DFT results

transition-state theory on r2SCAN+rVV10 run on amorphous SiO2 with 4.1 OH per nm², etch step (*O)2SiF(OH) + HF(g) + HF(g) → (*O)2SiF2 + HF(g) + H2O(g) (HF replacing OH, with a second HF as the proton's relay), at a site where one Si atom starts bonded to F at 1.59, O at 1.59, O at 1.61, O at 1.63 Å, 1.45 nm² cell (remark: this method missed its lab check on barriers; one patch of a glass that a learned potential made; one site of one small amorphous model; the products lie above the transition state; the reference surface relaxed to a lower form; the surface is metastable, as it has a lower form) finished: log10 of the rate constant of crossing the barrier in s⁻¹ (from the adsorbed state, 25 °C) = 2.2, log10 of the rate constant of crossing the barrier in s⁻¹ (from the adsorbed state, 250 °C) = 6.2, log10 of the rate constant of crossing the barrier in s⁻¹ (from the adsorbed state, 600 °C) = 8.4